Simulation summary

crystal	space group	case	theory	remark	result	experiment
fluorinated (-111)-oriented slab of monoclinic ZrO2 with 18.0 × 10¹⁴ fluorine atoms per cm²	-	reaction ZrCl2* + 2 F* → Zr vacancy + ZrF2Cl2(g) at a top Zr atom (originally bonded to already come out onto the surface, 6.4 Å from its site, and has 6 F), 1.33 nm² cell of a rebuilt version of the surface	RPBE//r²SCAN+rVV10	not checked against measurements; the surface has many rebuilt forms, and lower ones may exist; the surface is metastable, as it has a lower form	E_des of the etch product 0.72 eV	-
2H-molybdenum disulfide	-	vacancy on the molybdenum sublattice (V_Mo), net magnetization 0 μB (q = 0), 1 μB (q = -1)	HSE06	the spin is unsure; may be a broken-symmetry spin state	ΔQ in the one-dimensional configuration coordinate diagram (0/-1) 0.59 amu^½ Å; maximum atomic displacement between charge states 0 and -1 0.03 Å	-
SrTiO3 perovskite with 2 Er on Ti sites and 1 oxygen vacancy per 4 f.u.	-	lowest-energy config. found, stress = 0, SG Pm, pseudocubic a ≤ b ≤ c, single domain, 0 K, const. strain	LDA	the same calculation in r2SCAN+rVV10 missed its lab check; omits the quantum motion that keeps real SrTiO3 non-polar	lowest eigenvalue of ε(0) 16.5; intermediate principal static dielectric constant 19.2; highest principal value of the static permittivity tensor 26.3	-
clean TiSi2(001) with the C54 structure	-	reaction MoF6 → MoF5* + F* (with further changes of bonds), 10 Pa gas pressure, 1.57 nm² cell	transition-state theory on r²SCAN+rVV10	this method missed its lab check on sticking probabilities; a lower, reacted state exists; an upper limit; no saddle was found; the slab has a lower form	log10 of the fraction of impinging molecules that react at 250 °C 0.0	-
β-silicon carbide	-	substitutional beryllium impurity at the silicon site (Be_Si)	DD-RSH-CAM	-	acceptor level (−1/0) above Ev 0.62 eV; acceptor level (−1/0) below Ec 1.82 eV; double acceptor level (−2/−1) above Ev 1.42 eV; double acceptor level (−2/−1) below Ec 1.02 eV	SiC (6H, P63mc): defect level above the valence band 0.6 eV (for Be, acceptor, one of several levels listed), defect level above the valence band 600 meV (for Be, 300 to 1000 K, acceptor, second of two levels, Hall data); SiC (phase not stated): defect level above the valence band 0.6 eV (3e+17 carriers per cm³, for Be, 100 to 400 K, acceptor, electrical measurements), defect level above the valence band 0.42 eV (for Be, Hall mobility, acceptor, one of two levels of double acceptor, simplified analysis, Hall measurements)
the gas-phase dissociative electron attachment e⁻ + ZnMe(OSiH3) → ZnMe⁻ + SiH3O	-	-	PBE0-D3(BJ)//ωB97X-D3(BJ)	not checked against measurements	Eth (thermochemical, 0 K) 3.74 eV	-
Si(111) surface whose outermost atoms are each bonded to one terminal H	-	ordered monolayer of the alkyne C6H10 (Si-H* + R-C≡CH → Si-CH=CHR*, R = butyl), coverage 3.13 molecules nm⁻², 2 per surface cell	BEEF-vdW on rev-vdW-DF2 geometries	not checked against measurements	grafting energy per molecule from the vapour onto the ungrafted surface (favourable when negative) -2.07 eV	-
cyclo[CH(CH2CH3)CH2CH2CH2CH2]* on Ru(10-15)	-	-	RPBE//rev-vdW-DF2	the same calculation in rev-vdW-DF2 missed its lab check	E_ads (negative if bound) 0.29 eV; ΔEf [CH4(g)/H2(g) reference] 5.96 eV	-
amorphous Si3N4 film surface with NH2 and NH site densities of 4.3 and 4.3 nm⁻², respectively	-	reaction N-H* + Hf(NEtMe)4 → N-Hf(NEtMe)3* + HNEtMe (Hf(NEtMe)4 = tetrakis(ethylmethylamido)hafnium) at a full inhibitor layer of butanal (bound by butanal → C4H8O*; 0.9 per nm²), in-plane cell area 1.16 nm²	r²SCAN+rVV10	not checked against measurements; its edge-sharing tetrahedra may be unusually reactive; one patch of a glass that a learned potential made; the slab has a lower form	TS energy relative to separated reactants -0.68 eV; inhibitor-induced shift in transition-state energy (inhibited minus uninhibited surface, each at its best site) 0.09 eV; reaction energy to the adsorbed products, relative to the separated reactants -1.30 eV; ΔEr for non-interacting reactants going to non-interacting products -0.80 eV	-
gaseous Hf(SH)4	-	name: tetrakis(sulfanyl)hafnium	ωB97M-V without VV10//ωB97X-D3(BJ)	-	total dipole moment 0.01 D	-
isolated Mo adatom on Pt(100)	-	-	r²SCAN+rVV10	this method missed its lab check on barriers; the adatom is metastable, as it's lower once it enters or rearranges the surface	lowest-barrier direction's hop activation energy 1.795 eV; exchange-mechanism migration barrier of the adatom at the surface 0.210 eV	-
a free-standing (100) film of 6 cation layers cut from monoclinic (P21/c) ZrO2	-	with 3 H2O taken up on each face per 28 Å² cell	HSE06 on r²SCAN+rVV10 geometries	this method missed its lab check; some molecules are loosely bound and turn easily; sensitive to the arrangement of H; the k-mesh can miss a band edge	ionization energy from the bulk VBM averaged over both surfaces 7.33 eV	-
In-Ga-Zn oxide (amorphous, 3:2:1 metal atomic ratio)	-	O atom (bonded to 1 In and 2 Ga; 3.94 Å from the defect) at an O vacancy holding one H (charge +1; as H on metal; the missing O was bonded to 2 In and 2 Ga; nearest metals Ga at 2.1 Å, In at 2.2 Å, In at 2.2 Å, Ga at 2.4 Å and In at 3.5 Å)	r²SCAN	such values missed their lab check; a learned potential made the glass	C_Q (e²qQ/h) of ¹⁷O 2.94 MHz; asymmetry parameter η of the electric field gradient tensor 0.35	-
aqueous silicon nitride etch step in which water breaks the Si-N bond of the model cluster Si(NHSiH3)2F-NHSiH3 with the help of F⁻	-	3 extra explicit H2O, [etchant] = 1 M, associative pathway	r²SCAN-D4/SMD//B3LYP-D4	this method missed its lab check; in ωB97M-V/SMD it lies below a neighboring minimum, so is no barrier from that side	Gibbs free energy of TS3 (Si-N bond cleavage) relative to the separated reactants at 25 °C 10.1 kJ mol⁻¹	-
hexagonal La2O3	P-3m1	Al on La's site, net spin 1 μB at charge +1 and 0 μB at charge 0	HISS	-	ΔQ in the one-dimensional configuration coordinate diagram (+1/0) 3.62 amu^½ Å; maximum atomic displacement between charge states +1 and 0 0.25 Å	-
In-Ga-Zn oxide (amorphous, 1:3:2 metal atomic ratio)	-	Ga atom (bonded to 4 O; 3.72 Å from the defect) at interstitial H (charge -1; as a hydroxyl; nearest metals Ga at 2.4 Å, Zn at 2.6 Å, In at 2.9 Å, Zn at 3.0 Å and Zn at 3.0 Å)	r²SCAN	not checked against measurements; a learned potential made the glass; metals trap two of the electrons, and in HSE06 such forms are almost never as stable as charge +1; includes a lasting rearrangement of the glass; without the cell's charged background, about 0.2 eV higher per unit of positive charge; with the core hole its sign may differ	Ga 1s binding energy shift in the initial-state approximation, relative to the Ga mean in the pristine film 0.02 eV; ΔEB(Ga 1s, initial state) with respect to the same site in the defect-free cell 0.11 eV	-